Calculated properties

RhNi3, (100) film, about 8 Å thick ({0001} on the underlying hexagonal axes)
functional: DFT (PBEsol)
E_vac − EF: 5.22 eV

zinc-blende gallium(III) antimonide in F-43m
functional: DFT (r2SCAN)
average volume per atom: 28.9 A^3/atom

2H delafossite silver aluminum oxide, Fe-on-Ag substitution, 1 out of 8
functional: DFT (r2SCAN)
computed largest spacing between adjacent energy levels near the Fermi level: 0.243 eV
observed: undoped AgAlO2 (β, cristobalite type): band gap = 2.83 eV

TiCuNi4 in R3m
functional: DFT (r2SCAN)
average volume per atom: 11.6 A^3/atom

tetragonal ordered Cs0.2Rb0.8Br (110) surface in I4/mmm, 3.5-Å-thick slab
functional: DFT (r2SCAN)
ionisation energy: 5.88 eV

orthorhombic Ag2 S1 Se2 Sn1 in Cmc21
functional: DFT (PBEsol)
average volume per atom: 25.7 A^3/atom

orthorhombic Ca1 Lu2 O4 in Cmcm, Sb-on-Ca substitution, 1 out of 4
functional: PBE0-1/3
remark: doubtful
computed largest spacing between adjacent energy levels near the Fermi level: 3.025 eV

NbAsTe in C2/m, Mo substituting for Nb, 1 in 10
functional: DFT (r2SCAN)
a-axis lattice constant: 6.503 Å
b: 12.97 Å
cell parameter along the c axis: 3.671 Å
avg. dopant–NN distance (9 neighbors): 2.802 Å
atomic volume change ΔΩ/Ω0: -0.346 %

MgHgS2 in R-3m, Sb substituting for S, 1 in 14
functional: DD-PBE0
total magnetic moment per cell: 1 μ_B
maximum local spin moment: 0.456 μ_B

orthorhombic Rb1 Te1 in Pbam, neutral Te vacancy, Te-rich limit, 32-atom supercell
functional: hybrid DFT (HSE06)
remark: doubtful: it includes the strain energy of another functional's geometry
E_f: 1.03 eV

Hf1 Pt1 Se6 Sn1, neutral Se on the Pt site in a sheet, supercell size: 36 atoms
functional: HSEsol
ionisation energy: 6.42 eV

tetragonal Bi1 Cu2 Sc2 (101) surface in P4/mbm, 5.0-Å-thick slab
functional: hybrid DFT (HSE06)
remark: doubtful: it includes the strain energy of another functional's geometry
E_surf: 1.29 J m-2

monoclinic Ca6 S1 Se1 Te4 in C2/m
functional: DFT (r2SCAN)
average volume per atom: 29.9 A^3/atom

trigonal Mo1 Se1 Te3 Zr1 in P3m1, neutral Te vacancy (site 3 of 3), 24-atom supercell, elemental reference states
functional: hybrid DFT (HSE06)
remark: doubtful: it includes the strain energy of another functional's geometry
E_f: 1.31 eV

tetragonal ordered Cd0.25Zn0.75Se in I-42m
functional: DFT-LDA
average volume per atom: 22.8 A^3/atom

A15 Cr3Rh, Ni-on-Cr substitution, 1 out of 24
functional: DFT (PBEsol)
a-axis lattice constant: 4.571 Å
avg. dopant–NN distance (14 neighbors): 2.639 Å
atomic volume change ΔΩ/Ω0: -0.162 %

Sr2PdGe2 in C2/m
functional: vdW-DF3-opt2
density of states within about 0.4 eV of the Fermi energy: 0.535 states/eV per atom

Au1 Ba2 Mg1, thin (110)-oriented layer, ~8 Å thick, indexed on the ordered crystal's axes, outermost Au replaced by Ni
functional: hybrid DFT (HSE06)
E_vac − EF: 2.32 eV

trigonal Ga1 In5 S3 Se3 in P3m1
functional: rVV10
B0: 30 GPa

tetragonal Pt3 Rh1 (100) surface in I4/mmm, 7.8-Å-thick slab
functional: r²SCAN+SOC
computed E_gap: 0.00 eV

CsZnInCl6 in P312, (11-20) surface, 9.7 Å film
functional: hybrid DFT (HSE06)
computed direct band gap: 4.922 eV

hexagonal B2 In1 Ta3 in P63/mmc
functional: DFT (PBEsol)
density of states within about 0.4 eV of the Fermi energy: 0.294 states/eV per atom

orthorhombic N5 Sc4 Zr1 in Immm
functional: DFT (PBEsol)
B0: 225 GPa

InAlSe2 in Cc, (010) surface, 4.3 Å film
functional: HISS
remark: doubtful: it includes the strain energy of another functional's geometry
E_surf: 0.34 J m-2